Wadsley–Roth Nb9VO25 by r2SCAN+SOC => r2SCAN band gap with spin-orbit coupling 2.54 eV